Computed values

We ran PBEsol ΔSCF on r2SCAN+rVV10 geometries on a surface Co atom (bonded to 9 Co, and to Se of the adsorbate; 0.1 Å above the adsorbate-free surface's top heavy atom; one of 3 alike) beside reacted H2Se (split into Se (on Co) and 2 × H (on Co)) on bare Co(0001) (coverage 1.19 per nm²) (remark: its lab check passed, but had no case like this; its calibration, in a metal, may not carry over; other products may be lower; about the mean of a spin-split line) and found that its core-level Co 2p3/2 binding energy (from the Fermi level, calibrated to one measured line) is 778.21 eV.